{"compound": "Fe7Sn7F34", "space_group": "C2/m, #12", "method": "DFT-r2SCAN", "remark": "not the ground state", "energy of formation [eV per atom]": -2.48}
{"compound": "CsAgC2", "space_group": "P42/mmc, #131", "method": "PET-OMat-S+D3(BJ) (machine-learned potential)", "energy of formation [eV per atom]": 0.39}
{"compound": "Pb2MgZnS4", "space_group": "Pmm2", "method": "TASK", "calculated band gap [eV]": 1.54}
{"compound": "Mn2RuGa", "space_group": "P4/mmm, #123", "system": "in the Mn2FeGa lattice", "method": "MS2", "net moment [μB per atom]": 1.34, "experiment": "Mn2RuGa (C1b, F-43m): saturation moment per atom 0.1 μB (cubic film)"}
{"compound": "Zr3Pt2NiSi3", "space_group": "Imm2", "method": "DFT-r2SCAN", "mean electron mass [electron masses]": 0.99}
{"compound": "Cr2FeN", "space_group": "P63/mmc, #194", "method": "TM", "volume [Å³ per atom]": 9.5}
{"compound": "CaRuC", "space_group": "P4/nmm, #129", "system": "in the CaFeC lattice", "method": "DFT-r2SCAN", "mean distance to the nearest neighbour [Å]": 2.325, "mean distance from the Ru site to its 4 nearest neighbours [Å]": 2.103}
{"compound": "Co2TiSi2", "space_group": "I4/mmm, #139", "method": "MS1", "energy of formation [eV per atom]": -0.55}